First-principles data

DFT (r2SCAN) predicts that neutral phosphorus on the gallium site (P_Ga) in Ga2Al3P3Sb2 [Imm2, #44] (30-atom cell) has a computed widest band gap in the vicinity of the Fermi level of 0.457 eV and a computed occupied-unoccupied gap of 0.457 eV.